DFT results

wurtzite zinc monosulfide, P replacing S (PS), in the growth that favours it most; r2SCAN with HSE06 band edges; formation energy with Fermi level at valence band top (charge +3) 1.72 eV; formation energy with Fermi level at valence band top (charge +2) 0.99 eV; formation energy with Fermi level at valence band top (charge +1) 1.09 eV; formation energy with Fermi level at valence band top (charge 0) 1.35 eV; formation energy with Fermi level at valence band top (charge -1) 2.30 eV